Computed values

ScMoO4 (No. 60) | r2SCAN+U | total magnetic moment per atom 0.00 μB/atom
MoO(PO4) (P4/n) | r2SCAN+U+rVV10 | total magnetic moment per atom 0.14 μB/atom
Co2Nb9S6 (No. 189) | DFT (r2SCAN) | total magnetic moment per atom 0.00 μB/atom
MgZnMn2O6 (No. 146) | r2SCAN+U | total magnetic moment per atom 0.60 μB/atom
Ce3Y2ThS6 (No. 12) | DFT (r2SCAN) | total magnetic moment per atom 0.00 μB/atom
Ni2GeF8 (No. 12) | r2SCAN+U | total magnetic moment per atom 0.00 μB/atom
Ag2MnTeO6 (No. 146) | r2SCAN+U | total magnetic moment per atom 0.30 μB/atom
Cr3Rh4Si (No. 139) | DFT (r2SCAN) | total magnetic moment per atom 0.00 μB/atom